DFT results

Ca5Zn4Ga in P4/mmm, (101) surface, 14.2 Å film by SG4 -> work function φ 3.1 eV
CoNi2 (001) surface in No. 141, d_slab = 15.5 Å by MEAM (force field) -> surface energy per unit area 2.0 J/m²
CuAgZnSnS4 in No. 82 by revTPSS (remark: doubtful: it includes the strain energy of another functional's geometry) -> mixing energy relative to Cu2ZnSnS4 and Ag2ZnSnS4 in the I-42m structure 4.778 meV per atom
Ge4Si11C in No. 6, Mg_{Si} defect (site 9 of 11), 1/22 substitution by DFT (PBEsol) (remark: doubtful: the cell, or its vacuum, may be too small for this result) -> electronic density of states near the Fermi level (within about 0.4 eV) 0.129 states/eV per atom
Zr4NbC4, (001)-cut slab, around 9 Å in thickness, indices relative to the ordered structure's axes, outermost C exchanged for B by HSE06 hybrid DFT -> calculated VBM–CBM gap 0.0 eV
MgTaRuIr in F-43m, neutral Ir-on-Ru antisite, 32-atom cell, from the pure elements by r2SCAN meta-GGA (remark: doubtful) -> formation enthalpy 0.0 eV
Pt3Al in No. 127, Cr_{Pt} defect (site 1 of 3), 1/24 substitution by r2SCAN+rVV10 -> ΔE_sub 0.2 eV
Y3Au2Ga in No. 123, Y_{i}^{0} defect, supercell of 24 atoms by r2SCAN meta-GGA -> maximum host-atom displacement 1.406 angstrom
Nb6Si3S3Te2Se in No. 157 by r2SCAN meta-GGA -> electronic density of states near the Fermi level (within about 0.4 eV) 0.375 states/eV per atom
orthorhombic perovskite CdSnO3 by r2SCAN meta-GGA -> a-axis lattice constant 5.600 angstrom, unit-cell parameter b 7.904 angstrom, c-axis lattice parameter 5.475 angstrom [experiment: a = 7.8 Å (distorted perovskite, pseudocubic cell, on the paper's own axes)]
Co6Ni7Cu in P3m1, Zn substituting for Co (site 1 of 6), 4.17% Zn by DFT (PBEsol) -> electronic density of states near the Fermi level (within about 0.4 eV) 1.138 states/eV per atom, spin polarisation of the electronic states near the Fermi level -61.22 %, total spin moment per cell 53.53 Bohr magnetons, largest on-site spin moment 1.718 Bohr magnetons
TaW3S2Se6 in Pmm2, neutral W-on-S antisite, 24-atom cell by rVV10 -> electronic density of states near the Fermi level (within about 0.4 eV) 0.128 states/eV per atom